{"compound": "hcp hafnium metal", "space_group": "P63/mmc", "system": "(10-10) surface plane, top layer Hf, then Hf", "method": "DFT (r2SCAN)", "work function φ [eV]": 3.88, "expt.": "Hf (hcp, P63/mmc): work function 3.9 eV (photoemission)"}
{"compound": "La3Cr2N6", "space_group": "I4/mmm", "system": "(001) surface plane, top layer N, then La", "method": "DFT (r2SCAN)", "work function φ [eV]": 2.20}
{"compound": "BiCu3S4", "space_group": "I-42m", "system": "(110) surface plane, top layer S, then 2 Cu", "method": "DFT (r2SCAN)", "work function φ [eV]": 5.60}
{"compound": "SrAl2Ge2", "space_group": "P-3m1", "system": "(10-10) surface plane, top layer AlGe, then AlGe", "method": "DFT (r2SCAN)", "work function φ [eV]": 5.16}
{"compound": "Sc5Ga3", "space_group": "C2/m", "system": "(010) surface plane, top layer Sc2Ga2, then 2 Sc", "method": "DFT (r2SCAN)", "work function φ [eV]": 3.62}
{"compound": "Sc3ZrO", "space_group": "Cm", "system": "(110) surface plane, top layer ScZr, then ScZr and O", "method": "DFT (r2SCAN)", "work function φ [eV]": 3.32}
{"compound": "SrSc4O6", "space_group": "Cmcm", "system": "(100) surface plane, top layer SrSc4O6, then SrSc4O6", "method": "DFT (r2SCAN)", "work function φ [eV]": 2.61}
{"compound": "CaPdPtGe2", "space_group": "P4/nmm", "system": "(101) surface plane, top layer a half layer of Ca, then PdGe", "method": "DFT (r2SCAN)", "work function φ [eV]": 3.29}
{"compound": "Y3Cu2", "space_group": "Cmmm", "system": "(010) surface plane, top layer Y, then Y and Cu", "method": "DFT (r2SCAN)", "work function φ [eV]": 2.74}
{"compound": "PtPb3Bi", "space_group": "P42/mnm", "system": "(100) surface plane, top layer Pb, then Bi and Pb", "method": "r2SCAN+rVV10", "work function φ [eV]": 3.93}
{"compound": "Zr2TiPd4As4", "space_group": "Pm", "system": "(100) surface plane, top layer Pd, then As, As, Pd, Zr, Zr, Pd, As, As, Pd and Ti", "method": "DFT (r2SCAN)", "work function φ [eV]": 4.97}
{"compound": "LaCuAl3", "space_group": "I4mm", "system": "(101) surface plane, top layer La, then Al and Al", "method": "DFT (r2SCAN)", "work function φ [eV]": 2.24}
{"compound": "Mg2VRh5B2", "space_group": "P4/mbm", "system": "(110) surface, ending in B over MgRh2", "method": "DFT (r2SCAN)", "work function φ [eV]": 4.30}
{"compound": "HfNi5", "space_group": "F-43m", "system": "(111) surface plane, top layer Ni, then Ni and Hf", "method": "DFT (r2SCAN)", "work function φ [eV]": 4.71}
{"compound": "cubic LaMn7O12", "system": "(100) surface plane, top layer a half layer of O, then 2 O and 4 Mn", "method": "DFT (r2SCAN)", "work function φ [eV]": 4.76}
{"compound": "CaNi3", "space_group": "R-3m", "system": "(0001) surface plane, top layer Ca, then 3 Ni", "method": "DFT (r2SCAN)", "work function φ [eV]": 2.08}
{"compound": "Sr2Au4Ge3Si", "space_group": "P-4m2", "system": "(001) surface, ending in Sr over Au", "method": "DFT (r2SCAN)", "work function φ [eV]": 2.27}
{"compound": "Y8GeP3S4", "space_group": "R-3m", "system": "(0001) surface, ending in 4 S over 4 Y", "method": "DFT (r2SCAN)", "work function φ [eV]": 6.96}
{"compound": "LaPtAl", "space_group": "Pnma", "system": "(001) surface plane, top layer La, then Pt", "method": "DFT (r2SCAN)", "work function φ [eV]": 2.75}
{"compound": "Fe3Pt", "space_group": "Fm-3m", "system": "(100) surface plane, top layer 2 Fe, then FePt", "method": "DFT (r2SCAN)", "work function φ [eV]": 3.54}
{"compound": "La2Rh6B", "space_group": "Fm-3m", "system": "(110) surface plane, top layer a half layer of Rh, then La2Rh2B", "method": "DFT (r2SCAN)", "work function φ [eV]": 3.65}
{"compound": "TiNb5C5", "space_group": "C2/m", "system": "(001) surface plane, top layer a half layer of Nb, then NbC", "method": "DFT (r2SCAN)", "work function φ [eV]": 3.05}
{"compound": "rock-salt scandium monosulphide", "system": "(110) surface plane, top layer ScS, then ScS", "method": "DFT (r2SCAN)", "work function φ [eV]": 2.94}
{"compound": "Zr6TiBi2", "space_group": "P-62m", "system": "(11-20) surface, ending in Zr over 2 Zr", "method": "DFT (r2SCAN)", "work function φ [eV]": 3.23}